Computed values

the gas-phase reaction WOI4 → WOI3 + I
functional: a collision-limit estimate on ωB97M(2)//PBE0-D3(BJ) with Lindemann falloff
remark: not checked against measurements
log10 of the upper-bound rate coefficient in s⁻¹ (300 °C, 100 Pa N2 buffer gas): 3.1